DFT results

When V2CP MAX phase is calculated with r2SCAN, the ε″ (interband, 3 eV) is 11 and the ε″ (interband, 5 eV) is 12. We ran r2SCAN+rVV10 on orthorhombic Bi2PdSr [Cmcm, No. 63] and found that its ε″ (interband, 0.5 eV) is 63, its ε″ (interband, 0.75 eV) is 40, its ε″ (interband, 1 eV) is 26, its ε″ (interband, 1.25 eV) is 17, its ε″ (interband, 1.5 eV) is 14 and its ε″ (interband, 2 eV) is 12. We ran r2SCAN on Zr2CuAl4 [Cmcm] and found that its bulk modulus is 120 GPa. We ran GW (G0W0@r2SCAN) on monoclinic BiGa2AlB4O12 [C2, No. 5] and found that its calculated E_g is 6.4 eV. We ran r2SCAN+rVV10 shifted to the HSE06 gap on tetragonal Ag3RbBr4 [I-42m, No. 121] and found that its calculated onset–gap separation (E_onset − E_gap) is 0.90 eV, its lowest photon energy with direct absorption coefficient α_dir ≥ 10 μm⁻¹ is 4.14 eV, its α_dir(589 nm) is 0.00 per μm and its limiting efficiency of a 0.5-micrometre-thick solar cell based on the direct absorption spectrum is 4.4 %. When monoclinic V5NaTe8 [Cm, No. 8] is calculated with r2SCAN+rVV10, the max. atomic-sphere spin moment m_s is 2.14 μB. When orthorhombic SnSr3At2 [Immm, No. 71] is calculated with r2SCAN+rVV10 shifted to the HSE06 gap, the calculated onset–gap separation (E_onset − E_gap) is 0.16 eV, the lowest photon energy with direct absorption coefficient α_dir ≥ 10 μm⁻¹ is 1.34 eV, the α_dir(589 nm) is 35 per μm and the limiting efficiency of a 0.5-micrometre-thick solar cell based on the direct absorption spectrum is 6.2 %. When SrCa2SbN [P4/mmm] is calculated with r2SCAN, the cell volume per atom is 25 Å^3/atom. When Co3RuSb12 [R-3] is calculated with r2SCAN, the bulk modulus is 93 GPa. When GdIn3S6 [P21/m] is calculated with r2SCAN, the average QTAIM charge of Gd is 1.93 e, the average QTAIM charge of In is 1.45 e and the average QTAIM charge of S is -1.05 e. When CaTiSi2O7 [C2] is calculated with r2SCAN, the C44 is 67.7 GPa, the C55 is 99.1 GPa, the C66 is 60.6 GPa, the C15 is -1.6 GPa, the C25 is 39.9 GPa and the C35 is 21.1 GPa. When Sr3ZnGa3 [C2/m] is calculated with r2SCAN, the DOS at the Fermi level is 0.64 per eV per atom.